With AM05, we obtain for BiCuSe$_{2}$ [R3m, no. 160] (remark: doubtful: it includes the strain energy of another functional's geometry) an E$_{f}$ of -0.07 eV per atom. Measurements on BiCuSe2 (phase not stated) find a formation enthalpy of -105.9 kJ/mol (298 K, EMF). With PBEsol, we obtain for CaH$_{12}$O$_{6}$Br$_{2}$ [P321, no. 150] ([0001] axis strained uniaxially by -1%) (remark: doubtful) a m$_{h}$* (harmonic average over directions) of 1.228 m0. Calculations on a nanosheet of Ta$_{2}$GeO$_{2}$ with PBEsol yield a unit-cell edge length a of 3.009 Å, an avg. NN distance r$_{NN}$ of 2.065 Å and a thickness t measured between outermost atomic centres of 6.941 Å. Calculations on Sn$_{3}$CuAu$_{2}$ [P6$_{3}$/mmc, no. 194] (-2.25% biaxial strain in (0001), no Poisson relaxation) with r2SCAN yield an avg. NN distance r$_{NN}$ of 2.672 Å, a shortest Cu–X distance (X in the first shell) of 2.611 Å and a distance from copper to the furthest atom in its first coordination sphere of 2.694 Å.